Calculated properties

[r2SCAN meta-GGA] MgCdHg2Se4 (space group P3m1, No. 156), -1% biaxial strain parallel to (0001): E_strained − E_unstrained = 1.572 meV/atom, average in-plane stress (tensile positive) = -0.830 GPa
[DFT (PBEsol)] L21 InMnAu2: minimum optical phonon frequency ω_min at the Γ point (imaginary modes negative) = 79.12 cm^-1
[DD-r2SCANH] cubic RbCdF3 (space group Pm-3m): calculated smallest valence-to-conduction band gap at the same k-point = 9.795 eV, median photon energy hν for optical transitions = 20.01 eV
[r2SCAN meta-GGA] Cs2AlGaC4O12 (space group P-1, No. 2) (remark: doubtful): direction-averaged hole mass m_h (harmonic mean) = 4.845 m0
[DFT (PBEsol)] Hf6GeAs2 (space group P3, No. 143): atomic volume = 18.7 Å³ per atom
[DFT-LDA] MgAu2SiS4 (space group I-42m, No. 121): direction-averaged hole mass m_h (harmonic mean) = 0.312 m0
[AM05] Ca2TaPbO6 (space group R3, No. 146): calculated bandgap = 0.00 eV
[GAM] CoCu5Al (space group I4mm): average DOS within approximately ±0.2 eV of the Fermi level = 0.555 states/eV per atom, degree of spin polarisation around E_F = -48.50 %, largest single-site spin moment (m_max) = 1.821 Bohr magnetons
[PET-MAD-S 1.6 (machine-learned potential)] Pb3Sn3Se2Te4 (space group C2/m, No. 12) (remark: without LO-TO splitting): ω_max(Γ) = 126 cm^-1
[MACE-MPA-0 (machine-learned potential)] CrPt5P (space group P4/mmm, No. 123) (remark: without LO-TO splitting): ω_max(Γ) = 343 cm^-1
[optPBE-vdW] Hf2MoMn3 (space group R-3m): ΔE_f = -0.24 eV per atom
[HSE06 hybrid DFT] HfSn2TiS8 (space group C2/m, No. 12), +1.2% biaxial strain parallel to (001): a-axis length = 12.59 Å, unit cell dimension b = 7.411 Å, c = 7.120 Å, mass per unit volume = 4.333 g cm⁻³, mean nearest-neighbour distance = 2.493 Å, shortest center-to-vertex distance in the Ti coordination polyhedron = 2.439 Å
[SevenNet-l3i5 (machine-learned potential)] MoCrPt6 (space group P4/mmm, No. 123) (remark: without LO-TO splitting): ω_max(Γ) = 208 cm^-1
[HSE03] SrMoO3 (space group Imma, No. 74), -0.8% biaxial strain parallel to (001) (remark: doubtful): atomic volume = 12.3 Å³ per atom
[PET-OMat-S (machine-learned potential)] CaB6 (space group Pm-3m): G_H = 79.67 GPa, Hill-averaged Young's modulus = 199.4 GPa, c11 = 402.8 GPa, c12 = -0.51 GPa, c44 = 37.79 GPa, Voigt-Reuss-Hill Poisson ratio ν_VRH = 0.252 [lab value: Young's modulus = 451 GPa (298 K)]
[MS1] Cr3W3Ge2 (space group R32, No. 155) (remark: doubtful: it includes the strain energy of another functional's geometry): ΔE_f = 0.09 eV per atom